First-principles data

isolated W atom on substrate-free 1H-MoSe2 single layer with a through-thickness Se divacancy, one Se atom missing from each face at the same lateral site
functional: rev-vdW-DF2 on r2SCAN+rVV10 geometries
remark: the same calculation in r2SCAN+rVV10 missed its lab check
depth of the deepest binding site below the free-atom energy (positive if bound): 6.05 eV
energy at the top of the pass-through barrier, relative to the atom far from the sheet: -3.78 eV
most favourable site energy, adatom on the perfect sheet taken as zero: -4.31 eV
energy at the top of the pass-through path measured from the adatom state on the pristine monolayer: -2.04 eV

Ge–Sn bond cleavage in GeH2(OH)-SnH3 (a cluster model of GeSn) by F⁻ in aqueous solution, reactants plus 3 explicit H2O, etchant conc. 1 M, direct non-adduct route
functional: ωB97M-V/SMD//B3LYP-D4
remark: this method missed its lab check
Gibbs free energy of activation ΔG‡ at 25 °C for the greatest climb from the reactants or any previously reached minimum: 129.4 kJ mol⁻¹
log10 of the pseudo-first-order Eyring rate constant per bond in s⁻¹ at 25 °C and 1 mol/L etchant: -9.9
common logarithm of the per-bond second-order rate constant k_2 in L mol⁻¹ s⁻¹ (Eyring theory, 25 °C, infinite dilution): -9.9

monoclinic (P21/c) Hf0.5Zr0.5O2 with Ge on 6.25% of the cation sites, clamped to the polar phase's (001) plane at +1% biaxial strain, in its own lowest orientation, one quasi-random Hf15Zr15Ge2O64 cell
functional: DFT-r2SCAN
remark: not checked against measurements
shortest pseudocubic lattice parameter: 5.079 angstrom
intermediate pseudo-cubic cell parameter: 5.145 angstrom
max(a_pc, b_pc, c_pc): 5.355 angstrom

Zr at the coincidence interface of Mo(110) with O-terminated α-quartz SiO2(0001), substituting on the most compressed Mo site, one solute atom per 1.19 nm², matched at 17:6 surface cells, rotated by 4.7°, SiO2 strained by -0.9% and -4.3%
functional: DFT-r2SCAN
remark: not checked against measurements; an idealized interface, with no sites tried inside the SiO2; the partner has distorted
segregation energy relative to a substitutional site in bulk Mo (negative = favorable segregation): -1.88 eV